First-principles data

PBEsol on HSE06 geometries predicts that Rh_Ti in rutile (titanium(IV) oxide) (charge +2, spin 3/2, about C2 symmetry, nucleus: O with 3 Ti at 1.93 to 1.99 Å, 4.5 Å from the atom with the most spin, mean of 4 alike) (remark: the ground state is unsure; the sign means little, as η is near 1) has an e²qQ/h for ¹⁷O of 0.96 MHz.
r²SCAN+rVV10//rev-vdW-DF2 gives CoSi2(110), Co/Si-terminated: C2H2* → 2 CH* (remark: the same calculation in rev-vdW-DF2 missed its lab check) an Ea from the adsorbed reactant of 2.01 eV and an Ea,app (from the gas-phase reactant) of -1.02 eV.
PBEsol on r²SCAN geometries gives Hf on Ru's site in RuSi in Pm-3m (remark: not checked against measurements; may not be converged with the cell's size) a defect formation energy of dissolved Hf, chemical potentials fixed by bulk Hf and bulk Ru of 2.31 eV.
RPBE predicts that the (Ta_Ti–Va_Ti) defect complex in α-titanium in #194 (in the lowest form on its migration path) (remark: a rival form or path lies close; the same calculation in PBEsol missed its lab check) has a lowest eigenvalue of the elastic dipole tensor (positive for lattice expansion) of -4.5 eV, an intermediate eigenvalue of the elastic dipole tensor (positive for lattice expansion) of -4.0 eV and an elastic dipole tensor, max. principal value (> 0 for expansion) of -3.0 eV.